First-principles data

Crystal; Space group; System; Theory; Remark; Result
In4NPAs2; Cm; -; PBE; -; "lattice parameter along the a axis 13.67 Å; cell parameter along the b axis 4.128 Å; cell length c 7.175 Å; density 5.458 g/cm³; ⟨dNN⟩ 2.410 Å; interaxial angle β in the conventional cell 100.5 °"
ordered PtGe0.5Si0.5; P21/m; +1.5% (010) biaxial strain; PET-OMat-S (machine-learned potential); -; "strain energy 3.107 meV atom⁻¹; mean in-plane normal stress in the tension-positive convention 1.922 GPa"
HfZr3O8; Pm; +2.4% biaxial strain in the (001) plane; HSE06@PBE; -; calculated direct gap Eg,dir 6.307 eV
barium strontium titanium oxide Ba2SrTi3O9; Pmm2; [100], [001] shear strain component = +1.5%; PBE; doubtful: the cells may differ in a second way, such as a distortion that only some of them made, so their differences needn't come from the stated change; "⟨dNN⟩ 2.059 Å; shortest Sr–X distance (X in the first shell) 2.647 Å; longest Sr–X distance (X = first-shell neighbor) 3.478 Å"